First-principles data

crystal  space group  method  remark  bulk modulus [GPa]
Zn3STe2  P63mc  DFT (PBEsol)  -  56
Cs2NaLiSe2  P-4m2  DFT (PBEsol)  -  21
tetragonal FeOPdTe  P4/nmm, no. 129  DFT (r2SCAN)  doubtful: it relaxed to a cell whose proportions differ from the given one's by over 8%  88
BaIr2O6  P-31m  MACE-MPA-0 (machine-learned potential)  -  86